{"formula": "wurtzite aluminum nitride", "case": "Zr-Zr pair (Zr_Al–Zr_Al), charge -1, spin 1/2, about Cs symmetry, nucleus: Al with 4 N at 1.88 to 1.90 Å, 5.4 Å from the atom with the most spin, mean of 2 alike", "xc": "PBEsol on HSE06 geometries", "remark": "the isotropic part lacks core polarization", "²⁷Al isotropic hyperfine coupling constant [MHz]": 5.98, "axial part b of the aluminum-27 hyperfine interaction (A∥ = A_iso + 2b) [MHz]": 0.39}